crystal	space group	system	theory	calculated minimum direct energy gap [eV]
PbSiS4	P-4m2	-	HSEsol	1.611
CdZnW2O8	P2	-	PBE0@PBE	5.427
HfTiS2Se2	-	ultrathin sheet, uniaxial Δa/a0 = +1.6%, with a the shortest lattice vector	DFT (r2SCAN)	0.423
YGaAl4N6	Cm	-	mBJ	4.089